Calculated properties

compound  symmetry  functional  result
YOI  P4/nmm  vdW-DF3-opt2  volume 23 Å³ per atom
SbTeI  C2/m  r2SCAN+rVV10 with independent particles and r2SCAN+rVV10's gap, at long wavelengths  long-wave birefringence by independent particles 0.659; long-wave refractive index by independent particles 3.57
MgCdSn2P4  I-42m  G0W0 from r2SCAN (with r2SCAN's spin-orbit coupling added)  calculated least direct gap by G0W0 with spin-orbit coupling 1.19 eV; calculated excess of the least direct gap over the band gap by G0W0 with spin-orbit coupling 0.00 eV
NbSnO3F  Pna21  r2SCAN+rVV10  net moment 0.0 μB per atom
Al3GaPt2  Immm  r2SCAN+rVV10  width of the hyperbolic range of photon energy 0.00 eV; chroma C* 11; lightness L* 74; redness a* 10; yellowness b* 5; least plasma energy over polarisations 4.53 eV
BAsH4  Amm2  r2SCAN+rVV10  calculated band gap 4.6 eV
CuLi2P  F-43m  r2SCAN+rVV10  calculated least direct gap 1.90 eV
PtLi2  Fm-3m  HSE  calculated least direct gap 0.78 eV; density 6.68 g/cm³; energy above competing phases 325 meV/atom